Calculated properties

SCAN+rVV10 gives Ti4N (space group Cmmm, orthorhombic) a ΔH_f of -0.90 eV atom⁻¹.
HSE predicts that Ca2PdO4 (space group Cmmm, orthorhombic) has a ΔH_f of -1.98 eV atom⁻¹.
LDA gives Ag2HgGeSSe3 (space group Cm, monoclinic) (remark: doubtful: it includes the strain energy of another functional's geometry) a ΔH_f of -0.17 eV atom⁻¹.
r²SCAN+D3(BJ)-ATM+SOC gives LaPd2Au (space group P4/mmm, tetragonal) a ΔH_f of -0.75 eV atom⁻¹.
PET-OMAD-S (machine-learned potential) predicts that Ca2PBr (space group R-3m) has a ΔH_f of -1.64 eV atom⁻¹.
GGA-PBEsol gives Ir3Si (space group I4/mcm, tetragonal) a ΔH_f of -0.40 eV atom⁻¹. In experiments on it, the formation enthalpy is -36.7 kcal/mol (298 K).
optPBE-vdW gives Ir4NbV3 (space group I4/mmm, tetragonal) a ΔH_f of -0.50 eV atom⁻¹.
SG4 predicts that Sr2IrPtGe6 (space group Amm2) has a ΔH_f of -0.65 eV atom⁻¹.
HSE predicts that Ag2CdZrS4 (space group I-42m, tetragonal) has a ΔH_f of -0.82 eV atom⁻¹.
HSE gives La2IrTe (space group R-3m, rhombohedral) a ΔH_f of -1.29 eV atom⁻¹.
r²SCAN predicts that NaHBrI (space group Pm, monoclinic) has a ΔH_f of -0.93 eV atom⁻¹.
r²SCAN predicts that CrAu3 (space group Pm-3m) has a ΔH_f of -0.06 eV atom⁻¹.
r²SCAN gives Rb2KTeH (space group P4/mmm, tetragonal) a ΔH_f of -0.85 eV atom⁻¹.
MS-B86bl gives Li3AuSe2 (space group R-3c) a ΔH_f of -0.95 eV atom⁻¹.
revTPSS gives YCo2P2 (space group I4/mmm, tetragonal) (remark: doubtful: it includes the strain energy of another functional's geometry) a ΔH_f of -1.08 eV atom⁻¹.
PET-OMat-S+D3(BJ) (machine-learned potential) predicts that MgZnAsI (space group R-3m, rhombohedral) has a ΔH_f of -0.69 eV atom⁻¹.
MACE-MPA-0 (machine-learned potential) gives TlCdSbCl6 (space group P312, trigonal) a ΔH_f of -1.13 eV atom⁻¹.
r²SCAN+SOC gives V3Pd4 (space group P6/mmm) a ΔH_f of -0.16 eV atom⁻¹.
SevenNet-0 (machine-learned potential) predicts that Ag6CuNiIn4 (space group Cm) has a ΔH_f of -0.01 eV atom⁻¹.
SCAN+rVV10 gives BaCaZnIn (space group F-43m, cubic) (remark: doubtful: it includes the strain energy of another functional's geometry) a ΔH_f of -0.37 eV atom⁻¹.
vdW-DF3-opt1 gives CaPtAl3 (space group I4mm, tetragonal) a ΔH_f of -0.72 eV atom⁻¹.
HSE predicts that MnGa2SO3 (space group P1, triclinic) (remark: not the ground state) has a ΔH_f of -1.65 eV atom⁻¹.
HSE predicts that D022 VNi3 (space group I4/mmm) has a ΔH_f of -0.12 eV atom⁻¹.
HSE gives AgScS2 (space group P3m1) (remark: doubtful: it includes the strain energy of another functional's geometry) a ΔH_f of -1.41 eV atom⁻¹.